We ran harmonic transition-state theory on RPBE//rev-vdW-DF2 on the reaction Ru(CH2CHCHCH2)(PhEt)* → Ru(cyclo[C(CHCH3)CHCHCHCHCH])(CH2CHCHCH2)* + H* on Ru(0001) precovered with 3.8 NH per nm² (1.59 nm² cell, PhEt: ethylbenzene) (remark: may be too fast, as any rise to the separated fragments isn't counted; the reactant is unbound in this method, so this means little) and found that its log10 of the forward rate constant in s⁻¹ at 200 °C is 11.6, its log10 of the forward rate constant in s⁻¹ at 300 °C is 11.8 and its log10 of the forward rate constant in s⁻¹ at 400 °C is 12.0.
We ran r2SCAN meta-GGA on a Zn atom (bonded to 4 O; 3.28 Å from the defect) at an O vacancy (charge 0; the missing O was bonded to 1 In and 2 Ga; nearest metals Ga at 1.7 Å, In at 2.0 Å, Ga at 2.1 Å, Ga at 3.0 Å and Zn at 3.3 Å) in melt-quenched amorphous InGaZnO₄ (quench rate 270 K/ps) (remark: such values missed their lab check; a learned potential made the glass) and found that its C_Q(⁶⁷Zn) is 28.2 MHz and its electric-field-gradient (EFG) asymmetry η is 0.47.
When gaseous MoI4 (name: molybdenum tetraiodide) is calculated with ωB97M-V//ωB97X-D3(BJ), the multiplicity of the most stable spin state is 3.
When Hf₀.₅Zr₀.₅O₂ in the tetragonal P42/nmc structure with Pb replacing 9.38% of the cations, charge-balanced by vacancies on 4.69% of the O sites (cell and ions relaxed to zero stress, single Zr₁₅Hf₁₄Pb₃O₆₁ SQS cell) is calculated with DFT-LDA (remark: the same calculation in r2SCAN+rVV10 missed its lab check; the tetragonal cell is distorted, and is tetragonal only on average), the mean static dielectric constant at fixed strain is 29.4, the lowest principal static dielectric constant at constant strain is 25.5, the intermediate principal component of the static permittivity tensor (clamped) is 29.5 and the maximum principal value of the clamped static dielectric tensor (constant strain) is 33.1.
We ran RPBE on rescaled r²SCAN geometries on a free-standing 1.75 nm thick (110) film of Rh in Fm-3m (13 atomic layers) (remark: functionals differ widely on its moments) and found that its electronic density of states at the Fermi energy, N(E_F) is 1.53 states/(eV atom).
We ran r2SCAN meta-GGA on the Hᵢ–Oᵢ complex in baddeleyite (ZrO₂) (charge +1, at a 3-fold site of O, C1 symmetry, local vibrational mode: the 2nd highest of 3, shared by the defect's O and H) and found that its KE(defect O)/KE(mode) is 0.43, its squared amplitude of the normalized mass-weighted eigenvector on one O atom at a distance of 1.48 Å from the defect O is 0.42 and its KE(defect H)/KE(mode) is 0.12.
We ran RPBE//rev-vdW-DF2 on H–N bond scission of NH* to H* + N* over the Si termination of CoSi₂(111) (remark: not checked against measurements; the surface itself rearranges) and found that its reaction energy at infinite separation of the adsorbed species is 0.84 eV.
We ran scalar-relativistic MP2 on the calcium–cobalt neutral-atom pair in isolation (lowest-energy electronic solution found, head-on encounter, energy as E_CM) (remark: not checked against measurements; far from CCSD(T), as second order isn't enough) and found that its apsis of the collision at 3 eV is 1.388 Å, its apsis of the collision at 10 eV is 1.266 Å and its apsis of the collision at 30 eV is 1.111 Å.